Calculated properties

At the r²SCAN+rVV10 level, K2GdF5 (Cmcm) shows a volume of 17 Å³ per atom. At the DFT-r2SCAN level, Nb2Ir6B (Fm-3m, No. 225) shows a density of 17.63 g/cm³, an energy above competing phases of 97 meV/atom, a cohesive energy of 7.40 eV/atom and a states at Fermi level of 0.51 per eV per atom. According to r²SCAN+rVV10, Cs3Sn2Br7 (I4/mmm, No. 139) has a volume of 40 Å³ per atom. According to DFT-PBE, SrCaCu (P63mc) has a calculated band gap of 0.0 eV. According to DFT-r2SCAN, K2NiAs2 (Cmcm, No. 63) has a density of 3.46 g/cm³, a cohesive energy of 2.79 eV/atom and a states at Fermi level of 0.465 per eV per atom. At the r²SCAN+U level, NaWF6 (C2/m, No. 12) (remark: the magnetic order is undecided) shows a largest atomic moment of 0.45 μB, a magnetisation of 0.09 T and a lead of parallel spins over the best other order of 0.0 meV per magnetic atom. At the DFT-r2SCAN level, Mn3Ni5As4 (Pm, No. 6) shows a bulk modulus of 126 GPa. According to DFT-r2SCAN, Lu2ZrO3F4 (Aem2) has a net magnetic moment of 0.0 μB per atom. At the DFT-r2SCAN level, SrCoCuP2 (P4/nmm, No. 129) shows a largest atomic moment of 0.64 μB, a magnetisation of 0.08 T, a size of the spin polarisation at Fermi level of 14 % and a lead of parallel spins over the best other order of 0.0 meV per magnetic atom. Experiment gives Mg2Si (Fm-3m) a band gap of 0.79 eV. According to DFT-PBE, Mg2Si (Cmmm, No. 65) has a calculated band gap of 0.0 eV. At the DFT-r2SCAN level, Ag2ZrGe2O7 (P-1, No. 2) shows a volume of 14 Å³ per atom. At the DFT-r2SCAN level, Ca2TiO4 (Fddd, No. 70) shows a calculated band gap of 4.2 eV. According to DFT-HSE06, Lu2RuTe2 (I-42d, No. 122) has a calculated band gap of 0.0 eV. At the DD-r²SCANH with spin-orbit coupling level, LiLaS2 (R-3m, No. 166) shows an excess of the least direct gap over the band gap by DD-r2SCANH of 0.66 eV. According to DFT-r2SCAN, BaSr3MgSe5 (R3m, No. 160) has a calculated band gap of 2.4 eV. According to DFT-r2SCAN, U5P2S3 (R-3m) has a volume of 22 Å³ per atom.